Simulation summary

Compound; Symmetry; Case; Method; Remark; Result
gas-phase release of a singly charged fluorine cation from SeF3⁺ to form SeF2; -; -; ωB97M-V//ωB97X-D3(BJ); not checked against measurements; E_diss at 0 K 11.31 eV
single Li atom on freestanding 1T-PtS2 monolayer with one S vacancy in the top S layer; -; saddle-point geometry for through-sheet diffusion; r²SCAN+rVV10; -; "z (mid-plane of the sheet = 0) -0.20 Å; QB(Li) 0.83 e; Hirshfeld magnetic moment of Li 0.02 μ_B; total spin moment of the cell 1 μ_B; shortest Li–Pt distance d_min 2.20 Å; shortest Li–S distance d_min 2.29 Å"
a free-standing (011) film of 8 cation layers cut from polar orthorhombic (Pca21) ZrO2; -; polar axis c, with 2 H2O taken up on each face and 1 × (H⁺ taken off on the positive face and H⁺ added on the negative face) per 38 Å² cell; one-shot HSE06 on r²SCAN+rVV10 orbitals and geometries; not checked against measurements; "surface energy per unit area (mean of both faces, relative to the crystal and free H2O at 0 K) 0.26 J/m²; energy with respect to the bulk monoclinic (P21/c) phase and isolated H2O at 0 K 138.2 meV per cation; ΔE_bulk of the parent phase relative to the m-phase (P21/c) 62.4 meV per cation"
gas-phase dissociation GeMe3(NHMe)⁺ → GeMe2(NHMe)⁺ + CH3; -; -; ωB97M-V//ωB97X-D3(BJ); not checked against measurements; E_diss at 0 K 1.39 eV
reaction of adsorbed TaHI4 with adsorbed H to form adsorbed TaI4 and adsorbed H2 on the Al-terminated (110) facet of Al3Ta; -; -; harmonic transition-state theory on RPBE//rev-vdW-DF2; -; "common logarithm of the rate constant of the forward reaction in s⁻¹ per site, at 200 °C and unit coverages 1.1; common logarithm of the rate constant of the forward reaction in s⁻¹ per site, at 300 °C and unit coverages 3.2; common logarithm of the rate constant of the forward reaction in s⁻¹ per site, at 400 °C and unit coverages 4.7; log10 kb (s⁻¹ per site, unit coverages) at 300 °C -1.2"
(10-10) face of AlN whose topmost Al atoms each carry one NH2 and whose topmost N atoms each carry one H; -; "band of the rock of CH3 bonded to N (mixed with the antisymmetric N-C stretch of CH3 bonded to N; the 2nd highest in wavenumber of 3 such; 10 modes per cell) at the reacting site after the step N-H* + Hf(NMe2)4 → N-Hf(NMe2)3* + HNMe2, cell area 0.9 nm²"; rev-vdW-DF2; the product may have lower forms; intensity-weighted average harmonic wavenumber 1095 1/cm
HBr adsorbed on amorphous SiO2 with 4.1 OH per nm²; -; coverage 0.69 per nm², intact; HSE06-D3//r²SCAN+rVV10; "the same calculation in r2SCAN+rVV10 missed its lab check; one small patch, and a learned potential made the glass; the surface is metastable, as it has a lower form"; adsorption energy E_ads (negative = exothermic) -0.48 eV
adsorbed B2 on Al/Ni-terminated NiAl(110); -; -; optB88-vdW//rev-vdW-DF2; "the same calculation in rev-vdW-DF2 missed its lab check; the surface itself rearranges"; formation energy (reference species: BH3(g), H2(g)) -0.54 eV
gaseous CHClCH; -; -; ωB97M-V//ωB97X-D3(BJ); not checked against measurements; EA (adiabatic, anion made up of loosely associated fragments) 3.21 eV
polar orthorhombic (Pca21) ZrO2 with In on 6.25% of the cation sites and compensating vacancies on 1.56% of the O sites; -; (111) film at 0% biaxial strain, one quasi-random Zr30In2O63 cell, single domain, axis 1 the long one and 3 along the polarization as counted from fluorite; r²SCAN+rVV10; not checked against measurements; "C11 357 GPa; C22 378 GPa; C33 377 GPa; C23 129 GPa; C13 112 GPa; C12 144 GPa"
short-circuited metal-ferroelectric-metal capacitor with (001)-oriented Pca21 Hf0.5Zr0.5O2 and NbN(110) electrodes; -; 8 cation monolayers, chemically ordered, rocksalt NbN epitaxially strained to the ferroelectric, atomically sharp interfaces, monodomain, P referenced to the Fm-3m fluorite phase; r²SCAN+rVV10; not checked against measurements; "second in-plane principal strain ε2 of the electrode lattice-matched to the film (tension positive) -2.7 %; upper principal value of the electrode's lattice-mismatch strain when fitted to the film (positive if stretched) -1.0 %"
clean Ru(0001) surface; -; "C atom (in C14H16Ru; bonded to 3 H and C; one of 2 alike) of reacted Ru(EtCp)2 (split into C14H16Ru (on Ru) and 2 × H (on Ru)), surface coverage 0.99 nm⁻²"; PBEsol ΔSCF on r²SCAN+rVV10 geometries; "its lab check passed, but had no case like this; other products may be lower; the hole is probably overscreened in this small cell; a charge-transfer final state, so the main line may lie higher"; C 1s BE (vs. EF, one-point calibration to experiment) 285.40 eV
HfSiO4; I41/amd; vacancy of Hf next to a vacancy of O, charge -3, spin 1/2, about Cs symmetry, nucleus: O with 1 Si at 1.60 Å and 1 Hf at 1.97 Å, 4.0 Å from the atom with the most spin; r²SCAN on HSE06 geometries; -; "nuclear quadrupole coupling constant of ¹⁷O -3.39 MHz; integrated spin magnetization in the atom's Voronoi volume 0.019 electrons"
slab model of the tetragonal HfO2 (001) surface (P42/nmc, free-standing, 6 cation layers); -; indexing cell: 3.6 × 3.6 × 5.2 Å, adsorbate: O (as peroxide), coverage per face: 1 O per 25 Å² cell; one-shot HSE06 on r²SCAN+rVV10 orbitals and geometries; "not checked against measurements; it may have no barrier to the lower form; only metastable; the k-mesh can miss a band edge"; "ionisation energy on the higher-vacuum-level side 8.37 eV; ionization potential (IP) at the face with the lower vacuum level 8.26 eV; higher-vacuum-level-side electron affinity 2.53 eV; EEA on the low-vacuum-level side of the slab 2.43 eV; calculated energy band gap (counting any surface states) 5.83 eV"
the reaction O2* → 2 O* on Rh(111) precovered with 6.0 Cl per nm²; -; 1.01 nm² cell; r²SCAN+rVV10//rev-vdW-DF2; "the same calculation in rev-vdW-DF2 missed its lab check on clean surfaces' barriers; any barrier to entering the layer is left out; the slab's lower magnetic state isn't used"; saddle-point energy with respect to the gaseous reactant -0.82 eV
gaseous Sb(OH)2⁻; -; singlet, anion of: dihydroxoantimony; ωB97X-D3(BJ); -; "distance from the antimony centre to a ligand oxygen atom 2.044 Å; O–Sb–O valence angle 96 °"
tellurium–lanthanum neutral-atom pair in isolation; -; lowest state found, V(r)/(Z_1Z_2e²/4πε_0r); scalar-relativistic r²SCAN; not checked against measurements; "screening function φ(0.35 Å) 0.0855; screening function φ(0.4 Å) 0.0678; screening function φ(0.45 Å) 0.0545; screening function φ(0.5 Å) 0.0442; screening function φ(0.6 Å) 0.0290; screening function φ(0.7 Å) 0.0204"
otherwise clean Si(001)-(2×1) surface; -; "reaction GeH2* → Ge* + H2(g) (elimination from an adsorbed fragment; the group's H leaves with one of its own H atoms) bridging neighbouring atoms of two dimers in one row (Si and Si), 2.36 nm² surface cell"; RPBE//r²SCAN+rVV10; "not checked against measurements; a state with two lone dangling bonds may have a lower, spin-polarized form"; "activation energy Ea 1.64 eV; reverse activation energy from the adsorbed products 0.62 eV"
α-AlF3(01-12) carrying one AlF3 adspecies; -; reaction Al* + 3 F* + 2 SiI4(g) → AlFI2(g) + 2 SiFI3(g) at the added Al atom (originally bonded to 5 F), 1.92 nm² surface cell; HSE06-D3(BJ)//r²SCAN+rVV10; r2SCAN+rVV10 missed its lab check on which materials etch; overall reaction energy per atom removed 2.85 eV
IGZO (InGaZnO4); P2/m, #10; V_Zn–Si_Ga complex, Ga and Zn ordered in rows, charge 0, spin 1/2, about C1 symmetry, nucleus: O with 1 Ga at 1.89 Å and 1 Zn at 1.99 Å, with the most spin; DD-PBE0 on HSE06 geometries; this charge is never the stable one; "¹⁷O isotropic hyperfine coupling constant -47.1 MHz; b(¹⁷O) in A∥ = a + 2b -128 MHz; nuclear quadrupole coupling constant of ¹⁷O -13.9 MHz; integrated spin magnetization in the atom's Voronoi volume 0.856 electrons"
gaseous CrMe2; -; name: dimethylchromium; r²SCAN-D4//ωB97X-D3(BJ); not checked against measurements; "vertical ionization energy 7.90 eV; adiabatic ionization potential with rearrangement of the cation 6.74 eV; electron affinity (vertical) 0.22 eV; adiabatic electron affinity Eea 0.76 eV; vertical detachment energy of the anion 1.80 eV"
nickel monosilicide (NiSi); Pnma, #62; P randomly substituted for Si, Si-site fraction 12%, overall site fraction 6.2/100; DFT (PBEsol); -; "ρ_calc 6.13 g/cm³; ΔV/V0 vs. the defect-free crystal with equal site count (uncertainty ≥ 0.5 percentage points) -0.3 %"
gas-phase cleavage of TiF(OH)⁺ into TiF and OH with charge retention on OH; -; -; ωB97M-V//ωB97X-D3(BJ); not checked against measurements; E_diss at 0 K 10.92 eV
wurtzite GaN doped with 50% Y on the cation sites; -; zero stress, one Ga24Y24N48 SQS supercell, coherent switching path through the planar layered-hexagonal structure; HSE06 on r²SCAN+rVV10 geometries; -; calculated energy band gap (at the transition state) 2.20 eV